Computed values

Formula & Symmetry & Case & Functional & Remark & Result \\
\hline
Ti(C$_{6}$H$_{6}$)* on Si-terminated C54-TiSi$_{2}$(111) & - & - & r²SCAN+rVV10//rev-vdW-DF2 & the same calculation in rev-vdW-DF2 missed its lab check & formation energy (against Ti(s), CH4(g) and H2(g)) 4.91 eV \\
CH$_{2}$C(O)NC_ads on ruthenium (10$\bar{1}$5) & - & - & r²SCAN+rVV10//rev-vdW-DF2 & the same calculation in rev-vdW-DF2 missed its lab check & formation energy (against CH4(g), NH3(g), H2O(g) and H2(g)) 3.25 eV \\
interstitial N$_{2}$ molecule in amorphous In-Ga-Zn oxide (In:Ga:Zn = 1:3:2) & - & void-adjacent site where it sits as molecular N$_{2}$ in charge state 0, neither N bonded to a metal, E$_{F}$ at the CBM, relative to N$_{2}$ gas & HSE06 (relaxed in HSE06) & a learned potential made the glass; not checked against measurements; without dispersion; one site in one model & formation energy (charge 0) 1.03 eV \\
ScAl$_{3}$ & Pm$\bar{3}$m, no. 221 & neutral Al-site vacancy & RPBE on r²SCAN geometries & not checked against measurements & formation energy (against bulk Al) 1.35 eV \\
two H at a single O vacancy site in amorphous In Ga Zn oxide with In, Ga and Zn in the atomic ratio 2:1:3 & - & averaged across sites, E$_{F}$ at the CBM, relative to half the O$_{2}$ and half the H$_{2}$ energies & r²SCAN & a learned potential made the glass; not checked against measurements & formation energy (charge +2) 2.15 eV; formation energy (charge 0) 3.89 eV \\
cyclo[C(CH$_{2}$CH$_{3}$)CH$_{2}$CH$_{2}$CHCH] on the Ni termination of δ-Ni$_{2}$Si(100) (cell axes b < a < c) & - & - & r²SCAN+rVV10//rev-vdW-DF2 & the same calculation in rev-vdW-DF2 missed its lab check & formation energy (against CH4(g) and H2(g)) 5.48 eV \\
N on O's site in amorphous Ga-Zn oxide (Ga:Zn = 1:2) & - & at an O site originally bonded to Ga at 1.89 Å, Zn at 1.96 Å, Zn at 2.01 Å, Zn at 2.02 Å, Fermi level at the conduction band minimum, against ½N2 and ½O2 & HSE06 (relaxed in HSE06) & a learned potential made the glass; not checked against measurements, and a related check on crystals missed; one site in one model & formation energy (charge +1) 5.48 eV; formation energy (charge 0) 4.73 eV; formation energy (charge -1) 3.76 eV \\
a-In-Ga-Zn-O (In:Ga:Zn = 2:3:1) containing an Cl_i defect & - & relative to ½Cl$_{2}$ with E$_{F}$ at the conduction band minimum, for a site whose q = -1 configuration is chloride, Cl bridging two In atoms at 2.47 and 2.67 Å & HSE06 (relaxed in HSE06) & a learned potential made the glass; not checked against measurements; one site in one model & formation energy (charge -1) -0.47 eV \\
single N$_{2}$ molecule in an interstitial position in amorphous 5:1 In-Zn oxide & - & void-adjacent site where it sits as molecular N$_{2}$ in charge state 0, neither N bonded to a metal, E$_{F}$ at the CBM, relative to N$_{2}$ gas & r²SCAN & a learned potential made the glass; not checked against measurements; without dispersion; one site in one model & formation energy (charge 0) 0.40 eV \\
Pt(CH2CHCH) adsorbed on Si-terminated PtSi(011) (axes b < a < c) & - & - & rev-vdW-DF2 & this method missed its lab check & formation energy (against Pt(s), CH4(g) and H2(g)) 2.43 eV \\
O_i defect in amorphous Ga-Zn oxide, cation ratio Ga:Zn = 5:1 & - & site hosting a peroxo group at defect charge 0, each O bound to two Ga (1.94, 2.03 Å for one and 1.91, 2.08 Å for the other), Fermi level at the bottom of the conduction band, with respect to 1/2 O$_{2}$ & HSE06 & a learned potential made the glass; not checked against measurements, and a related check on crystals missed; one site in one model & formation energy (charge 0) 1.22 eV; formation energy (charge -2) -2.41 eV \\
+2 charge state of a peroxide created by self-trapping of holes in a-Ga-Zn-O (Ga-to-Zn ratio of 1 to 1) & - & on atoms within a few Å of an O site at the VBM, initial O–Zn bond lengths 1.84, 1.85 and 1.94 Å, E$_{F}$ at the CBM, relative to the pristine film & HSE06 (relaxed in HSE06) & a learned potential made the glass; not checked against measurements, and a related check on crystals missed; one site in one model & formation energy (charge +2) 4.90 eV \\